Computed values

We ran r2SCAN on MnNi5 in P-62m and found that its 400–700 nm absorption cross section per volume of a sphere in water in the small-particle limit is 16 μm²/μm³ and its 700–1350 nm absorption cross section per volume of a sphere in water in the small-particle limit is 3.9 μm²/μm³. When La5Ni2As in I4/mcm is calculated with r2SCAN, the atomic volume is 26.5 Å³ per atom. When AgInAl4Se8 in C2 is calculated with r²SCAN + SOC, the SOC-induced split-off energy of the valence band is 0.16 eV, the SOC-induced valence-band spin splitting is 0.00 meV, the linear-in-k valence-band spin-splitting parameter is 0.06 eV Å, the conduction-band spin splitting is 0.00 meV and the conduction-band spin-splitting coefficient α is 0.13 eV Å. We ran r²SCAN+rVV10 shifted to the HSE06 gap on Cs2PoS2 in Cmc2_1 and found that its computed offset of the absorption onset above the band gap is 0.08 eV, its direct absorption onset at α = 10 μm⁻¹ is 2.04 eV, its 589 nm absorption coefficient due to k-conserving transitions is 9.3 per μm and its ideal solar cell efficiency for a 0.5 μm thick absorber with direct absorption only is 26.2 %. We ran r2SCAN on Mn2Co3Zn3 in Pmmm and found that its maximum ρλ over the transport axes is 18.6 ×10⁻¹⁶ Ω m² and its current spin polarisation P is 76 %. When Sc6GeSe3S2 in C2/m is calculated with r2SCAN, the mean imaginary part of the interband dielectric function from 800 to 2500 nm is 9.2. We ran r2SCAN on BiAuO3 in Pbcm and found that its Bi 6s orbital occupancy per atom is 1.8, its DOS-weighted average of E − E_VBM over occupied Bi 6s states is -9.18 eV, its Bi 6p orbital occupancy per atom is 1.3, its DOS-weighted average of E − E_VBM over occupied Bi 6p states is -4.50 eV, its Au 5d orbital occupancy per atom is 8.8 and its DOS-weighted average of E − E_VBM over occupied Au 5d states is -4.86 eV. When K2Tl3InBr6 in C2/m is calculated with HSE06, the computed minimum direct band gap is 2.80 eV, the computed band gap with SOC is 2.67 eV and the computed smallest direct gap including spin–orbit coupling (SOC) is 2.67 eV. We ran r²SCAN+rVV10 on C8H8N6NiS2 in P2_1/c and found that its saturation magnetization is 0.085 T. When Zr6MnAu2 in P-62m is calculated with r2SCAN, the partial DOS of Zr 4d states at EF per eV and Zr atom is 1.07, the partial DOS of Mn 3d states at EF per eV and Mn atom is 0.59 and the partial DOS of Au 5d states at EF per eV and Au atom is 0.12. We ran r2SCAN on Ti3CPN in P-3m1 and found that its imaginary part of the dielectric constant due to interband transitions at 0.5 eV is 100, its imaginary part of the dielectric constant due to interband transitions at 0.75 eV is 67, its imaginary part of the dielectric constant due to interband transitions at 1 eV is 48, its imaginary part of the dielectric constant due to interband transitions at 1.25 eV is 43, its imaginary part of the dielectric constant due to interband transitions at 1.5 eV is 29 and its imaginary part of the dielectric constant due to interband transitions at 2 eV is 17. When Ca(N2H4)2(BH4)2 in C2/m is calculated with r²SCAN+rVV10 shifted to the HSE06 gap, the refractive index n for 589 nm light polarised at 31° to the c axis is 1.61, the refractive index along the b axis at 589 nm is 1.62 and the refractive index for 589 nm light polarised at an angle of 11° to the a-axis is 1.66.